LDA on r2SCAN+rVV10 geometries predicts that a polar Pca2_1 Hf0.5Zr0.5O2(001) slab between the (110) faces of two aluminum electrodes shorted together (film thickness 8 cation planes, chemically ordered alloy, face-centered cubic aluminum strained in-plane to match the film, atomically sharp interfaces, single-domain state, P measured from cubic fluorite) (remark: the same calculation in HSE06 missed its lab check; the electrode is strained by up to 6.9%; an electrode reconstructed) has an electron barrier (interface that the polarization points away from) of 0.77 eV, an electron barrier (interface that the polarization points toward) of 1.08 eV, a hole barrier (interface that the polarization points away from) of 3.23 eV and a hole barrier (interface that the polarization points toward) of 2.92 eV. binary-encounter-Bethe (BEB) theory on Hartree-Fock orbitals with an ωB97M-V threshold predicts that gaseous B(OH2) (name: aquaboron) (remark: not checked against measurements) has a peak total electron-impact ionization cross section of 5.39 Å² and an electron energy at the peak of the ionization cross section of 62 eV. ωB97M(2)//PBE0-D3(BJ) predicts that the gas-phase reaction CH3CH(CH3)NC(CH3)NC(CH3)CH3 → CH3C(CH3)NC(CH3)NH + CH3CHCH2 (remark: the same calculation in ωB97M-V missed its lab check on main-group barriers) has an activation enthalpy at 298 K (one step) of 280.7 kJ/mol. r2SCAN on HSE06 geometries predicts that the N–vacancy complex (NO–VO) in monoclinic zirconia (charge 0, spin 1/2, on the O site with 4 Zr at a mean 2.21 Å and the O site with 3 Zr at a mean 2.09 Å, about C1 symmetry, nucleus: Zr with 6 O at 2.08 to 2.28 Å and 1 N at 2.21 Å, 6.23 Å from the atom with the most spin) (remark: hardly checked against measurements for such a metal; much of the isotropic part may be the PAW potential's error; the isotropic part is numerically unsure by about 3 MHz; the orbital term is left out, and may be large; the isotropic part lacks core polarization; in a test radical the isotropic part was over 25% off the all-electron value) has an isotropic ⁹¹Zr hyperfine coupling a of -9.86 MHz. ωB97M-V//ωB97X-D3(BJ) gives dissociative electron attachment to gas-phase SeOF2 yielding O⁻ and SeF2 (remark: not checked against measurements) a thermochemical threshold energy at 0 K of 2.93 eV. LDA gives a stack of two identically oriented WSe2 monolayers with an interlayer registry halfway between AbA BcB and AbA CaC (strain: -4% biaxial, stacking order: bottom → top, anions: uppercase) (remark: not checked against measurements) an energy relative to AbA BcB stacking of 14.90 meV per unit cell and an interlayer spacing between the facing atomic planes of 3.290 Å. r2SCAN-D4//ωB97X-D3(BJ) predicts that OH⁻ formation from MoO(OH) by gas-phase DEA with loss of neutral MoO (remark: not checked against measurements) has a thermochemical threshold energy at 0 K of 3.27 eV. r2SCAN gives an In atom (bonded to 6 O; to 7 O without the defect; 3.92 Å from the defect) at an O vacancy (charge +2; the missing O was bonded to 2 In and 2 Zn; nearest metals In at 2.0 Å, Zn at 2.3 Å, Zn at 2.3 Å, In at 3.0 Å and Zn at 3.4 Å) in amorphous 3:1:1 indium-gallium-zinc oxide (remark: not checked against measurements; a learned potential made the glass; includes a lasting rearrangement of the glass; without the cell's charged background, about 0.2 eV higher per unit of positive charge; with the core hole its sign may differ) an initial-state In 1s binding-energy shift (relative to its element's mean in the defect-free film) of 0.38 eV and an initial-state In 1s binding-energy shift (relative to the same atom without the defect) of 0.02 eV. r2SCAN predicts that an extra Mo atom in amorphous HfSiO4 (charge 0, mean over cells) (remark: a learned potential made the glass; charge or spin leaves the guest in some cells) has a Bader charge of Mo (at the start of migration) of 1.20 e, a net spin moment (at the start of migration) of 3.3 μB, a distance from Mo to its nearest atom (at the start of migration) of 2.09 Å and a strain energy of the glass (at the start of migration) of 6.35 eV. rev-vdW-DF2//r2SCAN+rVV10 gives butanethiol adsorbed on amorphous HfO2 with 6.7 OH/nm² (1.19 nm² supercell) (remark: not checked against measurements; one patch of a glass that a learned potential made) a molecular adsorption energy (negative if bound) of -0.95 eV. PBE0-D3(BJ) on r2SCAN+rVV10 geometries predicts that the reaction Si-O + NH3 → Si-NH2 + H-O of one molecule with one Si-O bond in amorphous SiOₓ with x = 1.75 (modelled as Si40O70) (mean over 3 typical bonds) (remark: barely checked against measurements; the glass is a bond-switching model; probably about 0.2 eV too low, to judge by coupled cluster on molecules; at some sites the attacked bond doesn't fully break; at some sites it includes the molecule's move from another atom, where it may react more easily) has an activation barrier (from the molecule's lowest state beside the bond) of 2.25 eV. r2SCAN+rVV10 gives AlEt3 adsorbed on bare β-Ga2O3(010) (molecularly adsorbed at 0.73 per nm²) (remark: partly dissociated, with a bond stretched by over 18%; the surface is metastable, as it has a lower form; at best metastable, as a reacted form is lower in r2SCAN+rVV10) a net Bader charge on the adsorbate of 0.44 e and a vacuum level shift on adsorption of -0.81 eV. r2SCAN+rVV10//rev-vdW-DF2 gives the reaction WO2Cl2(g) + 5 SiH3CH3(g) → WSi2(s) + SiCl2(g) + 2 SiO(g) + 15/2 H2(g) + 5 CH3(g) (remark: this method missed its lab check, putting depositions too far uphill) an electronic reaction energy of 13.23 eV, a reaction free energy with each gas at 1 bar (200 °C) of 6.55 eV, a reaction free energy with each gas at 1 bar (300 °C) of 5.35 eV and a reaction free energy with each gas at 1 bar (400 °C) of 4.14 eV. HSE06 on r2SCAN+rVV10 geometries predicts that antipolar o-ZrO2 (Pbca) with 3.12% Mg cation substitution compensated by 1.56% vacancies on the O sublattice (in-plane cell vectors of the polar phase's (001) plane scaled by -2% biaxial strain, own orientation of lowest energy, one special quasi-random Zr31MgO63 cell) (remark: not checked against measurements) has an energy relative to the polar Pca21 film of -32.2 meV per formula unit. DD-RSH-CAM predicts that interstitial Cr (Cr_i) in rutile (titanium dioxide) (remark: a lower state may be missing; a further charge may be stable; this method missed its lab check) has a highest stable charge of 6 e and a lowest stable charge of 0.00 e. detailed balance with unit sticking on optB88-vdW//rev-vdW-DF2 gives C2H2 on Si-terminated RhSi(011) in the MnP structure, indexed with b < a < c (remark: the same calculation in rev-vdW-DF2 missed its lab check on binding energies) a log10 of the desorption rate constant in s⁻¹ (200 °C) of -4.7, a log10 of the desorption rate constant in s⁻¹ (300 °C) of -0.9 and a log10 of the desorption rate constant in s⁻¹ (400 °C) of 1.8. HSE06 gives a regular Si-Si bond with added 2 F near the interface of SiO2 on Si(001) (model 2) (at a depth of 1.9 Å in the Si from interface 1) (remark: one site in one model; not checked against measurements) a passivation reaction energy (negative if exothermic) exchanging atoms with F2 molecules (Fermi level at mid-gap of Si) of -7.86 eV and a passivation reaction energy (negative if exothermic) from 2 HF, releasing H2 (Fermi level at mid-gap of Si) of -2.05 eV. PBE0-D3(BJ)//ωB97X-D3(BJ) predicts that the gas-phase dissociative ionization e⁻ + Zr(CH2Ph)Cl3 → ZrCl3⁺ + CH2Ph + 2 e⁻ (remark: not checked against measurements) has a thermochemical threshold energy at 0 K of 10.45 eV. optB88-vdW//rev-vdW-DF2 gives CH3NC(CH3)NCH adsorbed on the Cu (111) facet (remark: the same calculation in rev-vdW-DF2 missed its lab check) a formation energy (against CH4(g), NH3(g) and H2(g)) of 5.24 eV. r2SCAN predicts that an In atom (neighbours O at 2.12, 2.14, 2.16, 2.17 and 2.32 Å; nearest metal Zn at 3.07 Å; 5.14 Å from the defect) at an O vacancy holding one H (charge 0; as H on metal; the missing O was bonded to 4 In; nearest metals In at 2.1 Å, In at 2.2 Å, In at 2.6 Å, In at 2.7 Å and Ga at 3.6 Å) in amorphous InGaZnO4 of low density (5.53 g/cm³) (remark: not checked against measurements; a learned potential made the glass; this method's Ga and In couplings were 30 to 70% too small in two measured radicals; the isotropic part lacks core polarization; this form is never the stable one in HSE06) has an isotropic ¹¹⁵In hyperfine coupling of 15.7 MHz, a principal ¹¹⁵In hyperfine value (smallest in size) of 15.0 MHz, a principal ¹¹⁵In hyperfine value (middle in size) of 15.5 MHz and a principal ¹¹⁵In hyperfine value (largest in size) of 16.7 MHz. r2SCAN+rVV10 gives an S atom (in CH3OS; bonded to O and C, and to 2 Mo of the surface) of reacted MeSO3H (split into CH3OS (on Mo), O (on Mo) and OH (on Mo)) on clean (110) surface of molybdenum (surface concentration Γ = 0.89 nm⁻²) (remark: other products may be lower) a bond length S-O of 1.60 Å, a bond length S-C of 1.80 Å, a shortest bond length S-Mo (to the surface) of 2.37 Å, a longest bond length S-Mo (to the surface) of 2.40 Å and a height above the adsorbate-free surface's top heavy atom of 1.9 Å. TASK predicts that an O vacancy near the interface of HfO2/SiO2 on Si(001) (0.2 Å into the Si from interface 4, the lower (001) face of Si against SiO2, at a site bonded to 2 Si) (remark: one site in one model; shallow levels aren't counted) has a stable charge across the gap of Si of 0.00 e. r2SCAN + a Boltzmann size-effect model predicts that CsCl-type LiAg in Pm-3m ((001) surface orientation, [100] transport direction, no grain boundaries, purely diffuse surface scattering) (remark: not checked against measurements; its bulk resistivity comes from a calculation that missed its lab check) has a thin-film resistivity at 295 K (5 nm thick) of 15.4 μΩ cm, a thin-film resistivity at 295 K (10 nm thick) of 11.4 μΩ cm and a thin-film resistivity at 295 K (20 nm thick) of 9.37 μΩ cm. HSE06 ΔSCF on r2SCAN geometries gives a hydroxyl's O at interstitial H (charge -1; with two electrons trapped on metals) in amorphous In-Zn mixed oxide with a molar In-to-Zn ratio of 1:5 (remark: a learned potential made the glass; most sites may ionize in a larger cell; some sites include a lasting rearrangement of the glass; most sites are probably less stable than at charge +1) a scatter (1σ) of the core-level O 1s binding-energy shift (over 8 sites) of 0.46 eV.